Calculated properties

Crystal, Symmetry, System, Theory, Volume [Å³ per atom]
Zn₂BeMgO₄, "I4̄2m, no. 121", -, GGA-PBEsol, 10
SrAg6Si2, P4/mmm, -, SCAN+rVV10, 18
As₈Te₃, "R3̄m, no. 166", at 2 GPa, rev-vdW-DF2, 24
RhCo, "Pnma, no. 62", -, r²SCAN, 13
YCaNaF₆, "P3, no. 143", -, HSE, 12
Mn₂N, "Pnnm, no. 58", under biaxial strain of +2% in the (001) plane, PET-OMat-S (machine-learned potential), 10
V₆N, "P3̄1m, no. 162", -, GGA-PBEsol, 12
Cd2Zn4S5Te, P3, -4.5% biaxial strain in the (0001) plane, GGA-PBEsol, 21
As2SSe2, R-3m, at 8 GPa, LDA, 19
IrCo₅Mo₂, "Amm2, no. 38", -, SevenNet-l3i5 (machine-learned potential), 12
LaCdPS, R-3m, -, GGA-PBEsol, 24
beta-KrF2, P42/mnm, -, r²SCAN+D3(BJ), 19
InAg₇, "Fmmm, no. 69", -, OFR2, 17
RuOCl2, Immm, at 2 GPa, HSE06+D3(BJ), 17
HgRb₂Cs₂Sb₂, "R3̄m, no. 166", under biaxial strain of -2% in the (0001) plane, HSE, 52
Al₁₂Ru₃Fe, "Amm2, no. 38", -, SG4, 17